Calculated properties

Ni2ZrSb in P63/mmc, no. 194 was studied in r2SCAN, where its resistivity times mean free path along worst axis equals 37.4 ×10⁻¹⁶ Ω m².

Within r2SCAN, Y2ScZrN4 in P2/m, no. 10 is found to have a resistivity times mean free path along worst axis of 19.5 ×10⁻¹⁶ Ω m².

Ba3LaS4 in P2/c was studied in r2SCAN+rVV10, where its resistivity times mean free path along worst axis equals 37.7 ×10⁻¹⁶ Ω m².

Y5Ir4Zn in P4/mmm, no. 123 was studied in r2SCAN, where its resistivity times mean free path along worst axis equals 37.2 ×10⁻¹⁶ Ω m².

CaMg4Ag2 in P42/mnm, no. 136 was studied in r2SCAN, where its resistivity times mean free path along worst axis equals 15.3 ×10⁻¹⁶ Ω m².

Mo2MnB2 in Immm, no. 71 was studied in r2SCAN, where its resistivity times mean free path along worst axis equals 11.6 ×10⁻¹⁶ Ω m² and its spin polarisation of current equals -25 %.

Within r2SCAN, SrCaPd2 in P4/mmm, no. 123 is found to have a resistivity times mean free path along worst axis of 26.3 ×10⁻¹⁶ Ω m².

Nb2V3Si in P63/mmc, no. 194 was studied in r2SCAN, where its resistivity times mean free path along worst axis equals 14.7 ×10⁻¹⁶ Ω m².

Sr2Ag4ZnSn3 in P-4m2, no. 115 was studied in r2SCAN, where its resistivity times mean free path along worst axis equals 23.6 ×10⁻¹⁶ Ω m².

Ca2Ru2Si2C in C2/m, no. 12 was studied in r2SCAN, where its resistivity times mean free path along worst axis equals 56.9 ×10⁻¹⁶ Ω m².

FePtSb4 in P2/m, no. 10 was studied in r2SCAN, where its resistivity times mean free path along worst axis equals 101 ×10⁻¹⁶ Ω m².

TaNiS3 in P21/m, no. 11 was studied in r2SCAN+rVV10, where its resistivity times mean free path along worst axis equals 61.1 ×10⁻¹⁶ Ω m².

CaScInGa in P4mm, no. 99 was studied in r2SCAN, where its resistivity times mean free path along worst axis equals 17.3 ×10⁻¹⁶ Ω m².

Pt9AuGa2 in P4/mmm was studied in r2SCAN, where its resistivity times mean free path along worst axis equals 16.3 ×10⁻¹⁶ Ω m².

HfCuAl in P-6m2 was studied in r2SCAN, where its resistivity times mean free path along worst axis equals 15.6 ×10⁻¹⁶ Ω m².

Nb6Mo3Ru in P21/m was studied in r2SCAN, where its resistivity times mean free path along worst axis equals 11.8 ×10⁻¹⁶ Ω m².

CaPd in Cmcm, no. 63 was studied in r2SCAN, where its resistivity times mean free path along worst axis equals 49.1 ×10⁻¹⁶ Ω m².

Within r2SCAN, TlPdPu2S4 in Cmcm, no. 63 is found to have a resistivity times mean free path along worst axis of 243 ×10⁻¹⁶ Ω m² and a spin polarisation of current of 75 %.

La5PdSe4 in I4/mmm was studied in r2SCAN+rVV10, where its resistivity times mean free path along worst axis equals 56.3 ×10⁻¹⁶ Ω m².

Within r2SCAN, Zr3NiIr2ZnIn2 in Amm2, no. 38 is found to have a resistivity times mean free path along worst axis of 45.8 ×10⁻¹⁶ Ω m².

Within r2SCAN, YZrRh2 in P4/mmm, no. 123 is found to have a resistivity times mean free path along worst axis of 11.9 ×10⁻¹⁶ Ω m².

WCoRh2 in Amm2, no. 38 was studied in r2SCAN, where its resistivity times mean free path along worst axis equals 25.8 ×10⁻¹⁶ Ω m².

Within r2SCAN, Y2AuZn in P4/mmm, no. 123 is found to have a resistivity times mean free path along worst axis of 30.1 ×10⁻¹⁶ Ω m².

Within r2SCAN, Co2Pd2Pt5 in P-1, no. 2 is found to have a resistivity times mean free path along worst axis of 13.6 ×10⁻¹⁶ Ω m² and a spin polarisation of current of 19 %.